We ran r2SCAN+rVV10 on a free-standing (-111) film of 5 cation layers cut from monoclinic (P21/c) ZrO2 (with 1 × (O added as a peroxide) on each face per 44 Å² cell) (remark: not checked against measurements; the k-mesh can miss a band edge) and found that its bulk-referenced electron affinity (average of the two surfaces) is 3.23 eV.
We ran a collision-limit estimate on ωB97M(2)//PBE0-D3(BJ) on the gas-phase reaction InMe2(SiH3) → InMe2 + SiH3 (remark: not checked against measurements) and found that its upper bound on log10(k∞/s⁻¹) at 200 °C is -11.7, its upper bound on log10(k∞/s⁻¹) at 300 °C is -6.6 and its upper bound on log10(k∞/s⁻¹) at 400 °C is -3.1.
When a free-standing (101) film of 6 cation layers cut from tetragonal (P42/nmc) HfO2 (indexed on a 3.6 × 3.6 × 5.2 Å cell, bare, doped with 1 Al for Hf and 1 interstitial H per 45 Å² cell, dopants in the outermost cation layer) is calculated with PBEsol on r2SCAN+rVV10 geometries (remark: the same calculation in r2SCAN+rVV10 missed its lab check; includes the doped film's leaving its phase; the doped film is only metastable with the dopants in the middle), the ΔE_seg vs. mid-slab site (< 0 if segregation is favored) is -1.981 eV per Al.
We ran HSE06 on a P dopant on an O site (P_O) in monoclinic hafnium dioxide (lowest-energy configuration for each charge state) (remark: not checked against measurements) and found that its Fermi level above E_V at which the stable charge state changes between +1 and -1, for a hydrostatic volume change of -1.5% is 3.478 eV, its Fermi level above E_V at which the stable charge state changes between +1 and -1, for a hydrostatic volume change of +1.5% is 3.516 eV, its ε(+1/-1) − E_VBM at -2% biaxial (001) strain is 3.635 eV, its ε(+1/-1) − E_VBM at +2% biaxial (001) strain is 3.405 eV, its ε(+1/-1) − E_VBM under [100] uniaxial stress at -1% strain is 3.495 eV and its ε(+1/-1) − E_VBM under [100] uniaxial stress at +1% strain is 3.491 eV.
We ran r2SCAN on an O atom (bonded to 1 In, 1 Ga and 1 Zn; 2.69 Å from the defect) at an O vacancy (charge 0; the missing O was bonded to 1 In and 2 Ga; nearest metals In at 1.5 Å, Ga at 1.7 Å, Ga at 2.8 Å, Zn at 3.2 Å and Zn at 3.3 Å) in amorphous In-Ga-Zn oxide (In:Ga:Zn = 2:1:1) (remark: not checked against measurements; a learned potential made the glass; with the core hole its sign may differ) and found that its O 1s binding energy shift without final-state effects, relative to the O average in the defect-free film is -0.29 eV and its initial-state contribution to the O 1s binding energy shift, referenced to the same atom with no defect present is -0.03 eV.
When the reaction Ru(tmm)(CO)3 → Ru(tmm)(CO)2* + CO (Ru(tmm)(CO)3 = tricarbonyl(trimethylenemethane)ruthenium) at a full inhibitor layer of butylphosphonic acid (bound by BuPO3H2 + OH* → PC4H10O3* + H2O; 5.4 per nm²), less one molecule per cell, on amorphous Al2O3 with 7.2 OH per nm² (1.11 nm² cell) is calculated with ωB97M-V//r2SCAN+rVV10 (remark: not checked against measurements; a structure isn't fully relaxed; from a constrained structure, not a true saddle; one patch of a glass that a learned potential made; other bonds change too; the reference layer relaxed to a lower form; the slab has a lower form), the transition-state energy relative to the separated reactants is 5.65 eV, the energy barrier with respect to the adsorbed state is 6.30 eV and the transition-state energy difference between the inhibited and uninhibited surfaces (inhibited − uninhibited, each at its best site) is 4.95 eV.
When the reaction Pt(MeCp)Me3 → C9H15Pt* + H* (dissociative adsorption) on Ir(111), with a quarter layer of O in fcc hollows (2×2) (1.02 nm² cell) is calculated with rev-vdW-DF2//r2SCAN+rVV10 (remark: not checked against measurements), the energy of adsorption before reaction, with negative values for bound states is -1.20 eV, the reaction energy with the separated reactants as the zero of energy, to the product is -0.59 eV and the reaction energy relative to the separated reactants, product at the best site found is -1.02 eV.
We ran PBE0-D3(BJ)//ωB97X-D3(BJ) on the gas-phase DEA reaction SnClBr3 + e⁻ → SnBr3⁻ + Cl (remark: not checked against measurements) and found that its thermochemical threshold at 0 K is -0.51 eV.